TiO₂ (rutile), (001) film strained 50% of the way to the lattice of RhO2, space group P42/mnm | DFT (LDA) (remark: not checked against measurements) | E(strained) − E(stress-free): 13.8 meV per formula unit | ⟨σ∥⟩ (tension positive): -5.6 GPa | epitaxial strain (biaxial, positive if tensile): -1.35 %
Σ59 (7-13)[11-2] symmetric tilt grain boundary in rock-salt TaC | PBEsol + Landauer transport (remark: the same calculation in r2SCAN missed its lab check on pure metals' clean boundaries) | specific resistance: 1.33 fΩ m² | ⟨R⟩, average electron reflection probability: 58.2 % | Landauer conductance per unit cross-sectional area: 0.4379 ×10¹⁵ S/m²
InF₃ surface with (01-12) orientation, reaction InH3* → In vacancy + InH3(g) at a top In atom (originally bonded to 6 F), 1.17 nm² cell | HSE06-D3(BJ)//r2SCAN+rVV10 (remark: not checked against measurements; a state may be metastable) | etch product desorption energy: 3.00 eV
3-atom Ni cluster on bare NiSi(010), in the setting Pnma, whose b is the shortest axis, lowest form found, including any reaction with the surface | r2SCAN+rVV10 (remark: this method missed its lab check; may include a change of the surface itself; it reacts with the surface, and a lower structure may well be missing; the thin slab distorts; the surface is metastable, as it has a lower form) | energy gain per atom on clustering of isolated adatoms (positive if clustering is favorable): 0.04 eV | energy per atom relative to the bulk metal: -0.58 eV | per-atom atomisation energy of the adsorbed cluster into gas-phase atoms, leaving the clean slab: 5.43 eV
SiH₂F adsorbate on TaSi₂(10-12), Si-terminated | rev-vdW-DF2 | nearest-neighbor distance from adsorbate Si to surface Si: 2.32 Å | nearest-neighbour Si_ads–Ta_surf distance: 2.81 Å | nearest-neighbour H_ads–Ta_surf distance: 1.97 Å | F–Si bond length in the adsorbate: 1.62 Å | length of the longest Si-H bond within the adsorbed species: 1.61 Å
the product complex of the gas-phase silylation Cu(hfac)(vtms) + SiH4 → Cu(SiH3)(vtms) + Hhfac, singlet; Hhfac: hexafluoroacetylacetone (enol), hfac: hexafluoroacetylacetonate, vtms: vinyltrimethylsilane, SiC5H12 | ωB97X-D3(BJ) | H–O separation for the bond created by the reaction: 1.00 Å | H–O Mayer BO (bond made in the reaction): 0.87
β-Ga₂O₃ (C2/m) with 4.17% La occupancy of the Ga sublattice (N_La = 1.6×10²¹ cm⁻³), periodic array of neutral dopants, site beside 6 O, at the undoped r2SCAN lattice, site symmetry m, no spin-orbit coupling | HSE06 on r2SCAN geometries (remark: not checked against measurements) | doping-induced shift of the lowest sublevel of the split valence band edge: -0.054 eV | spectral weight of the lowest VBM-derived level: 10 % | ΔE on doping of the 2nd-lowest split VBM level: 0.007 eV | spectral weight carried by the second-lowest component of the split valence band maximum: 68 %
H₃O⁺-assisted hydrolysis of Al(OH)₂(H₂O)–OAl(OH)₂(H₂O) (a cluster mimicking Al₂O₃) at the Al–O bond in water, 3 further explicit waters, etchant at 1 mol/L, hydrolysis | ωB97M-V/SMD//B3LYP-D4 (remark: this method missed its lab check; the change with temperature is unreliable; the metal has fewer neighbors than in many solids, so may react far more easily than its film; the metal may hold too few waters; ωB97M-V's barriers on metals are below measured ones; forms with a further bridge, which can be much lower, were left out) | ΔG‡ at 80 °C (maximum rise in G from the reactants or any prior minimum): 57.4 kJ mol⁻¹ | log10 of the per-bond transition state theory rate in s⁻¹ at 80 °C in 1 M etchant: 4.4 | ΔG‡ at 160 °C (maximum rise in G from the reactants or any prior minimum): 61.2 kJ mol⁻¹ | log10 of the per-bond transition state theory rate in s⁻¹ at 160 °C in 1 M etchant: 5.6
dissociation of adsorbed CH₃CH₂CH₂C into CH₃CH₂CHC* and H* on Al-terminated RuAl(100) | harmonic transition-state theory on rev-vdW-DF2 (remark: this method missed its lab check on barriers) | lg(k_fwd/s⁻¹) at 200 °C: 8.0 | lg(k_fwd/s⁻¹) at 300 °C: 8.8 | lg(k_fwd/s⁻¹) at 400 °C: 9.5 | lg(k_rev/s⁻¹) at 300 °C, site-normalised, unit coverages: 8.4
Ir(cyclo[CCHCHCHCH])(CO)2 adsorbed on Al/Ir-terminated IrAl(110) | rev-vdW-DF2 | length of the longest C-O bond within the adsorbed species: 1.18 Å
gas-phase dissociation LaCl2(NHMe)⁻ → LaCl2⁻ + NHMe | ωB97M-V//ωB97X-D3(BJ) (remark: not checked against measurements) | ΔE of dissociation at 0 K: 3.53 eV
amorphous In₂O₃, O atom (bonded to 4 In at 2.06 to 2.32 Å), defect-free, quenched sample 3 | LAK on r2SCAN geometries (remark: such values missed their lab check; a learned potential made the glass) | ¹⁷O quadrupole coupling C_Q (eQV_zz/h): -1.36 MHz
Σ7 (111) twist grain boundary in diamond-cubic Ge | DFT-r2SCAN (remark: from thin grains and few k-points, so it can be tenths of an eV off; may depend on the cell's size) | EHO − E_VBM(bulk): -0.01 eV | lowest empty level referenced to the bulk CBM: -0.06 eV
non-crystalline SiO₂ with 4.1 surface OH groups per square nanometer, reaction Mo(cht)(CO)3 → Mo(cht)(CO)2* + CO (Mo(cht)(CO)3 = tricarbonyl(cycloheptatriene)molybdenum), 1.45 nm² cell | r2SCAN+rVV10 (remark: one patch of a glass that a learned potential made; the slab has a lower form) | d_Mo-O (new bond, product state): 2.43 Å
polar orthorhombic (Pca21) ZrO₂ with Ti on 6.25% of the cation sites, clamped to the polar phase's (001) plane at -1% biaxial strain, in its own lowest orientation, one quasi-random Zr30Ti2O64 cell | DFT-PBEsol (remark: not checked against measurements) | total energy relative to the ferroelectric orthorhombic (Pca2_1) film: 0.0 meV per formula unit
monoclinic HfO₂, (Fᵢ–Hᵢ) defect complex, charge +1, spin 1/2, about C1 symmetry, nucleus: Hf with 7 O at 2.05 to 2.24 Å, 3.06 Å from the atom with the most spin | DFT-HSE06 (remark: the isotropic part lacks core polarization) | isotropic hyperfine coupling constant of ¹⁷⁷Hf: -6.41 MHz | ¹⁷⁷Hf dipolar HFC A_dip (A∥ = A_iso + 2A_dip): -0.19 MHz
AlBr₂I adsorbate on Al₃Ta(110), Al-terminated | detailed balance with unit sticking on rev-vdW-DF2 (remark: this method missed its lab check on binding energies) | lg(k_des/s⁻¹) at T = 200 °C: -8.7 | lg(k_des/s⁻¹) at T = 300 °C: -4.2 | lg(k_des/s⁻¹) at T = 400 °C: -1.1
Si(001)-2×1 with all other surface sites capped by H, band of the rock of SnH3 bonded to Ge (2 modes per cell) at the reacting site after the step SnH4(g) → SnH3* + H* (at the two atoms of one dimer (bare Ge and bare Ge)), 2.4 nm² cell | rev-vdW-DF2 (remark: not checked against measurements; the product may have lower forms) | integrated IR absorption intensity per cell, polarised along the surface normal: 2.0 km/mol
process RuI(CO)₃(g) + e⁻ → Ru(CO)₃(g) + I⁺(g) + 2e⁻ | PBE0-D3(BJ)//ωB97X-D3(BJ) (remark: not checked against measurements; includes a large, rough spin-orbit shift) | 0 K thermochemical limit for the reaction: 12.93 eV
4H-SiC(0001) with bilayer-height steps and H termination away from the reaction site, reaction PH2* → PH* + H* (decomposition of an adsorbed fragment; the group's H moves to a surface C atom that is two bonds from its site) at two neighbouring atoms of a step's edge (C-PH2 and bare C), 2.62 nm² cell | transition-state theory on r2SCAN+rVV10 (remark: this method missed its lab check on barriers) | log k (base 10, s⁻¹) relative to the beginning of the reaction pathway, T = 1100 °C: 11.1 | log k (base 10, s⁻¹) relative to the beginning of the reaction pathway, T = 1350 °C: 11.4 | log k (base 10, s⁻¹) relative to the beginning of the reaction pathway, T = 1600 °C: 11.7
clean (100) surface of TiN, C atom (in CHO2; bonded to H and 2 O) of reacted HCOOH (split into CHO2 (on Ti) and H (on N)), coverage 0.86 per nm² | RPBE ΔSCF on r2SCAN+rVV10 geometries (remark: not checked against measurements; other products may be lower) | EB(C 1s) + φ(adsorbate-free surface) − EB(C 1s of gaseous HCOOH, site bonded to H and 2 O): -5.51 eV
Au in Fm-3m, free-standing 0.48 nm thick (111) film, 2 atomic layers | PBEsol on rescaled r2SCAN geometries (remark: this method missed its lab check on elements' work functions) | Φ: 5.51 eV
β-Si₃N₄(0001) with surface densities of 6.0 NH₂/nm² and 6.0 NH/nm², etch step (*N)SiF3 + H2O(g) + H2O(g) → *NH + H2O(g) + SiF3(OH)(g) (H2O breaking the last Si-N back bond, with a second H2O as the proton's relay; once the site has reacted with 2 HF; the site also has a dative bond), 1.50 nm² cell | HSE06-D3(BJ)//r2SCAN+rVV10 (remark: not checked against measurements; other bonds change too; the by-product is still bonded; the reference surface relaxed to a lower form) | reaction energy to the adsorbed products, referenced to the separated reactants, excluding desorption: -1.53 eV | total desorption energy of both gaseous products: 1.38 eV
Al₃Zr in I4/mmm, vacancies created by randomly removing Zr atoms, D023 structure, 5.8 per 100 lattice sites, or 23% of the Zr sites, atoms at rest, averaged over directions | r2SCAN + Kubo-Greenwood on PBEsol geometries (remark: not checked against measurements) | residual resistivity ρ0: 145 uOhm cm | specific residual resistivity of the defects ρ0/c: 25 μΩ cm per % of sites
non-crystalline Al₂O₃ with 7.2 surface OH groups per square nanometer, reaction [C2H3O2]* + AlMe2(OiPr) → Me* + [C2H3O2]AlMe(OiPr)* (AlMe2(OiPr) = isopropoxodimethylaluminium) at a full inhibitor layer of acetic acid (bound by AcOH + OH* → C2H3O2* + H2O; 5.4 per nm²), less one molecule per cell,, 1.11 nm² cell, gas at 10 Pa | transition-state theory on optB88-vdW//r2SCAN+rVV10 (remark: not checked against measurements; an unconfirmed saddle; one patch of a glass that a learned potential made; the reference layer relaxed to a lower form; the slab has a lower form; with estimated vibrations) | log10 of the rate constant from the adsorbed state in s⁻¹ at 250 °C: -6.0
Ca-doped m-HfO₂ (P21/c), 6.25 cat% Ca, with 3.12% compensating O vacancies, clamped to the polar phase's (001) plane at -2% biaxial strain, in its own lowest orientation, one quasi-random Hf30Ca2O62 cell | DFT-r2SCAN (remark: not checked against measurements) | theoretical electronic band gap (counting any defect levels): 4.05 eV
wurtzite AlN:Hf with 12.5% cation-site substitution and 4.17% of cation sites vacant for charge compensation, stress-free, one quasi-random Al40Hf6N48 cell, single domain | DFT (LDA) (remark: not checked against measurements) | e33 piezoelectric coefficient: 2.69 C/m² | e31 piezoelectric coefficient: -0.64 C/m² | e15 piezoelectric coefficient: -0.28 C/m² | substrate-clamped piezoelectric coefficient (e31,f): -1.94 C/m²
amorphous Ga-Zn oxide (Ga:Zn = 2:1), Zn atom (neighbours O at 1.96, 2.00, 2.06, 2.11 and 2.17 Å; nearest metal Ga at 2.75 Å; 3.37 Å from the defect) at an O vacancy (charge +2; the missing O was bonded to 3 Ga; nearest metals Ga at 2.4 Å, Ga at 2.5 Å, Ga at 2.6 Å, Ga at 2.8 Å and Zn at 3.0 Å) | DFT-r2SCAN (remark: such values missed their lab check; a learned potential made the glass; includes a lasting rearrangement of the glass) | zinc-67 quadrupolar coupling C_Q: 24.9 MHz | quadrupolar asymmetry: 0.45
gaseous MnI(CO)2, name: dicarbonyliodomanganese | ωB97M-V//ωB97X-D3(BJ) (remark: not checked against measurements; spin-contaminated; probably a little low, as the bonds to iodine come out too short) | electron affinity (vertical): 1.26 eV | anion vertical detachment energy: 2.21 eV
CaF₂ in Fm-3m, P_Ca | DFT-HSE06 (remark: the host's gap may be too narrow) | (3+/+) CTL above the VBM: 4.31 eV | (3+/+) CTL below the CBM: 5.14 eV | (+/0) CTL above the VBM: 5.77 eV | donor ionization energy (+/0): 3.67 eV | acceptor ionization energy (0/−): 6.35 eV | (0/−) CTL below the CBM: 3.09 eV
amorphous In-Zn oxide (In:Zn = 1:2), O atom (bonded to 2 In and 2 Zn; to 2 In and 1 Zn without the defect; 1.76 Å from the defect) at interstitial H (charge -1; as a hydroxyl; nearest metals Zn at 2.4 Å, In at 2.4 Å, In at 2.8 Å, Zn at 3.0 Å and In at 3.0 Å) | DFT-r2SCAN (remark: such values missed their lab check; a learned potential made the glass; it may ionize in a larger cell; metals trap two of the electrons, and in HSE06 such forms are almost never as stable as charge +1; the sign means little, as η is near 1) | ¹⁷O quadrupole coupling C_Q (eQV_zz/h): 3.64 MHz | quadrupolar asymmetry: 0.90
gaseous Sb4⁻, doublet, anion of: tetraantimony | ωB97X-D3(BJ) | zero-point energy: 0.067 eV